crystal & space group & theory & mean distance from S to its 7 nearest neighbours [Å] \\
\hline
FePd$_{2}$SeS & Ima2, no. 46 & PBEsol & 2.471 \\